Computed values

Re1 Se4 W1 (Cm), 2D form, N = 3 layers by PBE+D3(BJ) → cleaving energy 0.61 J m⁻²